compound & system & functional & remark & result \\
\hline
TiN(111), with a full layer of O in the places of the next N, and H on one O in three & full inhibitor layer of butylphosphonic acid (bound by BuPO3H2 → BuPO3H2*), 1.62 nm² cell, 4.9 molecules per nm² & r2SCAN+rVV10 & - & maximum opening diameter after the weakest-bound molecule is lost 1.3 Å \\
amorphous mixed oxide of indium, gallium and zinc in the atomic proportions 2:1:1 & O atom (bonded to 1 In and 2 Ga; 3.81 Å from the defect) at an O vacancy holding two H (charge +2; as one H on metal and a hydroxyl; the missing O was bonded to 2 Ga and 1 Zn; nearest metals Ga at 1.8 Å, Ga at 1.9 Å, Zn at 2.1 Å, Ga at 2.5 Å and Ga at 3.7 Å) & DFT (r2SCAN) & not checked against measurements; a learned potential made the glass; without the cell's charged background, about 0.2 eV higher per unit of positive charge; with the core hole its sign may differ & initial-state oxygen 1s core-electron binding energy minus its mean value in the film without defects 0.46 eV; O 1s BE shift (initial state only, same atom, defective minus pristine) 0.24 eV \\